Within HSE06, a neutral Mg vacancy in MgCoF5 (C2/c) (28-atom cell) (remark: not the ground state) is found to have a computed largest energy gap near the Fermi level of 1.852 eV, a computed HOMO-LUMO energy gap ΔEHL of 0.000 eV, a M_tot per cell of 16 μB and a largest on-site spin moment of 3.431 μB. The neutral V_B defect (site 2 of 3) in ScAl₂B₃N₆ (Cm) (36-atom simulation cell) was studied in r2SCAN, where its M_tot per cell equals 1 μB and its largest on-site spin moment equals 0.419 μB. A (001) slab of Sn₃Ge₄ (tin germanide) (C2/m) (12.8 Å slab, dangling bonds saturated with H) was studied in HISS (remark: doubtful: this k-mesh is coarse for a metal), where its E_vac − E_CBM equals 3.70 eV. A neutral Al-on-Ni antisite in Ni2Cu3Al3 (P-62m) (24-atom cell) was studied in r2SCAN, where its mean outward displacement of first-shell atoms from the defect site equals 0.035 Å and its largest atomic shift in the host crystal equals 0.220 Å. The neutral V_Pt defect in Mn-Pt-Cu compound MnPt₂Cu₅ (Pbam) (32-atom host supercell, chemical potentials taken from the elemental phases) was studied in r2SCAN+rVV10 (remark: doubtful: it includes the strain energy of another functional's geometry), where its E_form equals 2.47 eV. Within MACE-MPA-0 (machine-learned potential), the neutral Zn_Cd defect (next to 3 S and 1 Te) in Cd₂Zn₂S₃Te (Pm) (32-atom host supercell, chemical potentials taken from the elemental phases) is found to have an E_form of -0.27 eV. Within r2SCAN, MgCd₃S₄ (magnesium cadmium sulfide) (P4̄3m) is found to have a Debye temperature (elastic) of 240.3 K. A (112̄0) slab of Mg-Ir-Zn compound MgIr₂Zn₆ (R3̄m) (14.6 Å thin film) was studied in HSE06, where its computed Eg equals 0.00 eV. Within HSE06, CuAg₃Zn₂Ge₂Se₈ (C2) (remark: doubtful: it includes the strain energy of another functional's geometry) is found to have an Ag₂ZnGeSe₄–Cu₂ZnGeSe₄ mixing energy (I4̄2m endmembers as reference) of 7.929 meV per atom. Within SCAN+rVV10, a (100) slab of BeCu₂Br₄ (beryllium copper bromide) (I4̄2m) (14.0 Å thin film) (remark: doubtful: it includes the strain energy of another functional's geometry) is found to have a surface formation energy of 0.23 J/m². Within PBEsol, LaTl₅Te₄ (lanthanum thallium telluride) (C2/m) is found to have a ΔEf of -0.52 eV atom⁻¹. the La-Au compound La₂Au (Pnma) was studied in HSE03, where its computed Eg equals 0.00 eV.